r2SCAN+D3(BJ)-ATM gives S on the Cl site (S_Cl) in Cs2CaCl2I2 in I4/mmm (1 out of 10) a total spin magnetic moment of the cell of 1 μB and a highest spin moment of any atom of 0.676 μB.